Calculated properties

4Ha-NbSe2, Si_Se (site 4 of 4), 12.5% Si by r²SCAN+D3(BJ) (remark: doubtful) -> relative variation of the volume per atom -3.646 %
UFe8Al4 (space group I4/mmm), Co_Fe (site 2 of 2), 6.25% Co by GGA-PBEsol (remark: doubtful: differences from other cells or methods may come from unequal k-meshes, smearings or other settings) -> relative variation of the volume per atom -0.111 %
AgCu5Zn4 (space group P4/mmm), Mg_Ag, 1 in 4 by r²SCAN -> relative variation of the volume per atom 0.142 %
Mg4Zn3O7 (space group R-3m), Au_Zn (site 2 of 2), 16.7% Au by GGA-PBEsol (remark: doubtful: the cells may differ in a second way, such as a distortion that only some of them made, so their differences needn't come from the stated change) -> relative variation of the volume per atom 3.400 %
In2AlF6 (space group C2/m), O_F (2-fold site), 4.17% O by r²SCAN -> relative variation of the volume per atom 6.375 %
PbNbF6 (space group Fm-3m), niobium-site vanadium, 1 in 4 by r²SCAN (remark: doubtful: the cells may differ in a second way, such as a distortion that only some of them made, so their differences needn't come from the stated change) -> relative variation of the volume per atom -11.67 %
BaLaO (space group P4/nmm), Se_O, 1 in 8 by r²SCAN (remark: doubtful: a reported test of magnetic order or of stability may not show what is said of it) -> relative variation of the volume per atom -1.886 %
ScAuOSe (space group P21), Cd_Au (6-fold site), 1 in 8 by GGA-PBEsol -> relative variation of the volume per atom -4.563 %
HgGeF6 (space group R-3), In substituting for Hg, 1 in 4 by r²SCAN (remark: doubtful) -> relative variation of the volume per atom 1.023 %
tetragonal SiS2 (space group I-42d), Fe_Si, 25% Fe by HSE (remark: doubtful) -> relative variation of the volume per atom 1.865 %
hexagonal Li3Sb (space group P63/mmc), Hg substituting for Li (9-fold site), 4.17% Hg by r²SCAN (remark: doubtful) -> relative variation of the volume per atom 0.832 %
Cs2ThBr5I (space group I4mm), Sr_Cs, 1 in 8 by r²SCAN -> relative variation of the volume per atom 0.379 %
KFeF3 (space group Pm-3m), Ba substituting for K, 1 in 8 by r²SCAN (remark: doubtful: the cells may be in different spin or electronic states, so their differences needn't come from the stated change) -> relative variation of the volume per atom 3.019 %
R-Nb2O5, P_O (next to 3 Nb), 1 in 30 by HSE -> relative variation of the volume per atom 1.083 %
Pd2Cu3Ga8 (space group Cmmm), Si substituting for Ga (next to 4 Cu, 4 Ga and 2 Pd), 1 in 16 by r²SCAN -> relative variation of the volume per atom -0.542 %
In4As3Sb (space group Pmm2), Sn_In (next to 4 As), 1 in 16 by r²SCAN -> relative variation of the volume per atom 0.751 %